Simulation summary

LAK on r2SCAN geometries predicts that β-Ga2O3 (space group C2/m) doped with 3.2×10²¹ cm⁻³ Ta (8.33% substitution on the Ga sublattice) (ordered array of neutral impurities, 6 nearest-neighbor O, pure host's r2SCAN lattice, spin-orbit coupling neglected) (remark: not checked against measurements; dopant states pin the Fermi level, so the carrier count is an estimate) has a rigid-band EF − E_CBM of the pure host at equal electron concentration of 1.491 eV and an electronic density of states at EF from the undoped band structure, rigidly filled with the same number of conduction electrons of 2.7e+21 per eV per cm³.
TASK on r2SCAN geometries gives GaN (P63mc) with Ge on 6.25% of the Ga sites (2.7×10²¹ cm⁻³) (periodic array of neutral dopants, at the undoped r2SCAN lattice, no spin-orbit coupling) (remark: not checked against measurements) a Fermi level relative to the conduction band minimum of the undoped host at the same electron concentration with a jellium background of 1.920 eV.
r2SCAN on r2SCAN+rVV10 geometries gives Mo-site-doped 2H-MoSe2 (P63/mmc) with an atomic ratio Re/(Mo + Re) of 2% (3.2×10²⁰ cm⁻³) (layered bulk, periodic dopants (q = 0), undoped r2SCAN+rVV10 cell, w/o SOC) (remark: not checked against measurements; the sampled k-points may miss some valleys) a Fermi level relative to the conduction band minimum of the undoped host at the same electron concentration with a jellium background of 0.083 eV.
HSE06 on r2SCAN geometries gives β-Ga2O3 (C2/m) with I on 2.78% of the O sites (1.6×10²¹ cm⁻³) (periodic array of neutral dopants, site beside 3 Ga (1 of them tetrahedral), at the undoped r2SCAN lattice, no spin-orbit coupling) (remark: not checked against measurements; forms that distort the whole host were lower; the Fermi level is uncertain) a Fermi level relative to the conduction band minimum of 1.441 eV.
HSE06 on r2SCAN geometries predicts that β-Ga2O3 (space group C2/m) doped with 3.2×10²¹ cm⁻³ Si (8.33% substitution on the Ga sublattice) (ordered array of neutral impurities, 4 nearest-neighbor O, pure host's r2SCAN lattice, spin-orbit coupling neglected) (remark: not checked against measurements) has a rigid-band EF − E_CBM of the pure host at equal electron concentration of 1.933 eV and an electronic density of states at EF from the undoped band structure, rigidly filled with the same number of conduction electrons of 3.4e+21 per eV per cm³.
DFT-r2SCAN gives the P6₃mc phase of ZnO with 2.08% of its zinc atoms replaced by molybdenum (8.8×10²⁰ cm⁻³) (periodic neutral impurities, r2SCAN lattice of the undoped host, spin-orbit coupling neglected) (remark: not checked against measurements) a Fermi level relative to the conduction band minimum of the undoped host at the same electron concentration with a jellium background of 1.481 eV.
LAK on r2SCAN geometries gives SnO2 (P42/mnm) with F on 1.56% of the O sites (8.6×10²⁰ cm⁻³) (periodic array of neutral dopants, at the undoped r2SCAN lattice, no spin-orbit coupling) (remark: not checked against measurements) a Fermi level relative to the conduction band minimum of the undoped host at the same electron concentration with a jellium background of 1.076 eV.
HSE06 on r2SCAN geometries gives ZnO (space group P63mc) doped with 2.6×10²¹ cm⁻³ F (6.25% of the O sublattice) (periodic neutral impurities, r2SCAN lattice of the undoped host, spin-orbit coupling neglected) (remark: not checked against measurements) a rigid-band EF − E_CBM of the pure host at equal electron concentration of 1.760 eV and an electronic density of states at EF from the undoped band structure, rigidly filled with the same number of conduction electrons of 3.1e+21 per eV per cm³.
TASK on r2SCAN geometries predicts that Si (Fd-3m) substitutionally doped with 1.5×10²¹ cm⁻³ Bi (3.12 at.%) (periodic neutral impurities, r2SCAN lattice of the undoped host, spin-orbit coupling neglected) (remark: not checked against measurements) has a rigid-band EF − E_CBM of the pure host at equal electron concentration of 0.361 eV and an electronic density of states at EF from the undoped band structure, rigidly filled with the same number of conduction electrons of 7.6e+21 per eV per cm³.
LAK on r2SCAN geometries gives heavily phosphorus-doped 4H-SiC (P6_3mc) with 1.56% silicon-site substitution (7.6×10²⁰ cm⁻³) (neutral dopants periodically arranged on quasi-cubic sites (4 C neighbors, symmetry 3m), undoped lattice constants from r2SCAN, SOC omitted) (remark: not checked against measurements; another form is close in energy, and other methods may prefer it) a Fermi level relative to the conduction band minimum of the undoped host at the same electron concentration with a jellium background of 0.285 eV.
DFT-r2SCAN predicts that 3C-SiC (F-43m) with N on 1.56% of the C sites (7.6×10²⁰ cm⁻³) (periodic array of neutral dopants, at the undoped r2SCAN lattice, no spin-orbit coupling) (remark: not checked against measurements) has a rigid-band EF − E_CBM of the pure host at equal electron concentration of 0.421 eV and an electronic density of states at EF from the undoped band structure, rigidly filled with the same number of conduction electrons of 2.9e+21 per eV per cm³.
TASK on r2SCAN geometries predicts that 3C-SiC (F-43m) with P on 0.926% of the C sites (4.5×10²⁰ cm⁻³) (periodic array of neutral dopants, at the undoped r2SCAN lattice, no spin-orbit coupling) (remark: not checked against measurements) has a Fermi level relative to the conduction band minimum of the undoped host at the same electron concentration with a jellium background of 0.325 eV.
DFT-r2SCAN predicts that Si3Ge (P-4m2) with As on 12.5% of the Ge sites (1.5×10²¹ cm⁻³) (ordered alloy, periodic array of neutral dopants, at the undoped r2SCAN lattice, no spin-orbit coupling) (remark: not checked against measurements; the sampled k-points may miss some valleys) has a Fermi level relative to the conduction band minimum of 0.601 eV.
TASK on r2SCAN geometries gives the P6₃mc phase of GaN with 2.08% of its nitrogen atoms replaced by oxygen (9.2×10²⁰ cm⁻³) (periodic neutral impurities, r2SCAN lattice of the undoped host, spin-orbit coupling neglected) (remark: not checked against measurements) a rigid-band EF − E_CBM of the pure host at equal electron concentration of 1.155 eV and an electronic density of states at EF from the undoped band structure, rigidly filled with the same number of conduction electrons of 1.6e+21 per eV per cm³.
HSE06 on r2SCAN geometries gives Ge (Fd-3m) substitutionally doped with 1.4×10²¹ cm⁻³ P (3.12 at.%) (non-SOC calculation, ordered array of neutral impurities, host at its undoped r2SCAN lattice constants, conduction band edge defined at L) (remark: not checked against measurements; the sampled k-points may miss some valleys) a Fermi level relative to the conduction band minimum of the undoped host at the same electron concentration with a jellium background of 0.501 eV.
LAK on r2SCAN geometries gives P42/mnm SnO2 with [As_Sn] = 1.1×10²¹ cm⁻³ (4.17% of Sn sites) (periodic neutral impurities, r2SCAN lattice of the undoped host, spin-orbit coupling neglected) (remark: not checked against measurements; the Fermi level is uncertain) a Fermi level relative to the conduction band minimum of 1.137 eV.
TASK on r2SCAN geometries gives SiC (polytype 3C, space group F-43m, dopant Bi, Si-site dopant occupancy 3.12%, concentration 1.5×10²¹ cm⁻³) (periodic neutral impurities, r2SCAN lattice of the undoped host, spin-orbit coupling neglected) (remark: not checked against measurements) a Fermi level relative to the conduction band minimum of the undoped host at the same electron concentration with a jellium background of 0.691 eV.
LAK on r2SCAN geometries predicts that heavily titanium-doped In2O3 (Ia-3) with 6.25% indium-site substitution (1.9×10²¹ cm⁻³) (r2SCAN cell dimensions of the dopant-free crystal, periodic neutral dopants on 6-coordinate sites with O ligands, local point group 2, spin-orbit effects excluded) (remark: not checked against measurements; another form is close in energy, and other methods may prefer it) has a Fermi level relative to the conduction band minimum of the undoped host at the same electron concentration with a jellium background of 1.660 eV.
LAK on r2SCAN geometries gives hafnium-doped R3m InGaZnO4 with a dopant concentration of 1.4×10²¹ cm⁻³ (11.1% of the gallium sites) (crystal with separate Ga and Zn layers, neutral dopants in a periodic supercell, undoped r2SCAN lattice parameters, without SOC) (remark: not checked against measurements) a Fermi level relative to the conduction band minimum of the undoped host at the same electron concentration with a jellium background of 1.312 eV.
HSE06 on r2SCAN geometries gives antimony-doped R3m InGaZnO4 with a dopant concentration of 3.1×10²¹ cm⁻³ (25% of the zinc sites) (Ga and Zn on separate crystal planes, periodically arranged neutral dopants, cell fixed to the undoped r2SCAN one, site point group m, spin-orbit interaction omitted) (remark: not checked against measurements; the Fermi level is uncertain) a Fermi level relative to the conduction band minimum of 1.210 eV.
LAK on r2SCAN geometries predicts that Si3Ge (P-4m2) with a substitutional Sb concentration of 7.5×10²⁰/cm³ (6.25% of Ge lattice sites) (ordered alloy supercell, periodic charge-neutral doping, pristine r2SCAN lattice constants, SOC not included) (remark: not checked against measurements; the sampled k-points may miss some valleys) has a Fermi level relative to the conduction band minimum of the undoped host at the same electron concentration with a jellium background of 0.359 eV.
LAK on r2SCAN geometries predicts that ZnO (space group P63mc) doped with 2.6×10²¹ cm⁻³ Y (6.25% of the Zn sublattice) (periodic neutral impurities, r2SCAN lattice of the undoped host, spin-orbit coupling neglected) (remark: not checked against measurements) has a rigid-band EF − E_CBM of the pure host at equal electron concentration of 1.737 eV and an electronic density of states at EF from the undoped band structure, rigidly filled with the same number of conduction electrons of 3.3e+21 per eV per cm³.
LAK on r2SCAN geometries predicts that bulk Ge (Fd-3m) containing Sb_Ge defects at a site fraction of 0.781% (3.4×10²⁰ cm⁻³) (non-SOC calculation, ordered array of neutral impurities, host at its undoped r2SCAN lattice constants, conduction band edge defined at L) (remark: not checked against measurements; the sampled k-points may miss some valleys) has a Fermi level relative to the conduction band minimum of 0.270 eV.
HSE06 on r2SCAN geometries gives β-Ga2O3 (C2/m) with Zr on 4.17% of the Ga sites (1.6×10²¹ cm⁻³) (periodic array of neutral dopants, site beside 6 O, at the undoped r2SCAN lattice, site symmetry m, no spin-orbit coupling) (remark: not checked against measurements) a rigid-band EF − E_CBM of the pure host at equal electron concentration of 1.371 eV and an electronic density of states at EF from the undoped band structure, rigidly filled with the same number of conduction electrons of 2.2e+21 per eV per cm³.
LAK on r2SCAN geometries predicts that crystalline InGaZnO4 (R3m) containing 7.7×10²⁰ cm⁻³ of substitutional Ti on 6.25% of the Zn positions (crystal with separate Ga and Zn layers, neutral dopants in a periodic supercell, undoped r2SCAN lattice parameters, without SOC) (remark: not checked against measurements; the Fermi level is uncertain) has a Fermi level relative to the conduction band minimum of 1.343 eV.
DFT-r2SCAN gives GaN (P63mc) with Sn on 2.08% of the Ga sites (9.2×10²⁰ cm⁻³) (periodic array of neutral dopants, at the undoped r2SCAN lattice, no spin-orbit coupling) (remark: not checked against measurements) a rigid-band EF − E_CBM of the pure host at equal electron concentration of 1.173 eV and an electronic density of states at EF from the undoped band structure, rigidly filled with the same number of conduction electrons of 1.7e+21 per eV per cm³.
DFT-r2SCAN gives heavily phosphorus-doped 4H-SiC (P6_3mc) with 0.781% carbon-site substitution (3.8×10²⁰ cm⁻³) (neutral dopants periodically arranged on quasi-cubic sites (4 Si neighbors, symmetry 3m), undoped lattice constants from r2SCAN, SOC omitted) (remark: not checked against measurements; another form is close in energy, and other methods may prefer it) a Fermi level relative to the conduction band minimum of the undoped host at the same electron concentration with a jellium background of 0.212 eV.
HSE06 on r2SCAN geometries gives heavily doped β-Ga2O3 (C2/m) in which Si occupies 2.5% of the Ga positions (N_Si = 9.5×10²⁰ cm⁻³) (ordered array of neutral impurities, 4 nearest-neighbor O, pure host's r2SCAN lattice, spin-orbit coupling neglected) (remark: not checked against measurements) a Fermi level relative to the conduction band minimum of 1.060 eV.
HSE06 on r2SCAN geometries gives As-doped 4H-SiC (P6₃mc, 1.0×10²¹ cm⁻³, 2.08% of Si sites substituted) (neutral dopants periodically arranged on quasi-cubic sites (4 C neighbors, symmetry 3m), undoped lattice constants from r2SCAN, SOC omitted) (remark: not checked against measurements; another form is close in energy, and other methods may prefer it) a Fermi level relative to the conduction band minimum of the undoped host at the same electron concentration with a jellium background of 0.334 eV.
TASK on r2SCAN geometries predicts that crystalline InGaZnO4 (R3m) containing 7.7×10²⁰ cm⁻³ of substitutional Zr on 6.25% of the In positions (crystal with separate Ga and Zn layers, neutral dopants in a periodic supercell, undoped r2SCAN lattice parameters, without SOC) (remark: not checked against measurements) has a rigid-band EF − E_CBM of the pure host at equal electron concentration of 0.918 eV and an electronic density of states at EF from the undoped band structure, rigidly filled with the same number of conduction electrons of 1.5e+21 per eV per cm³.
LAK on r2SCAN geometries gives Sb-doped 4H-SiC (P6₃mc, 1.0×10²¹ cm⁻³, 2.08% of Si sites substituted) (neutral dopant in a periodic supercell, hexagonal site with 4 C neighbors, undoped r2SCAN lattice parameters, 3m site symmetry, without SOC) (remark: not checked against measurements; another form is close in energy, and other methods may prefer it) a rigid-band EF − E_CBM of the pure host at equal electron concentration of 0.324 eV and an electronic density of states at EF from the undoped band structure, rigidly filled with the same number of conduction electrons of 6.7e+21 per eV per cm³.
LAK on r2SCAN geometries predicts that niobium-doped R3m InGaZnO4 with a dopant concentration of 3.1×10²¹ cm⁻³ (25% of the zinc sites) (crystal with separate Ga and Zn layers, neutral dopants in a periodic supercell, undoped r2SCAN lattice parameters, without SOC) (remark: not checked against measurements) has a Fermi level relative to the conduction band minimum of 1.898 eV.